DFT results

Calculations on CaCdAg₄ in F4̄3m with rSCAN yield a mean atomic volume of 20.4 A^3/atom.
Calculations on AcInSe₂ in R3̄m with DFT (PBEsol) yield a stiffness matrix element C13 of 28.63 GPa, a stiffness matrix element C33 of 49.21 GPa, a stiffness matrix element C44 of 22.36 GPa, a Poisson's ratio (Hill) of 0.299, a longitudinal wave speed c_L in a polycrystal of 3.062 km s⁻¹ and a polycrystalline shear wave velocity of 1.640 km s⁻¹.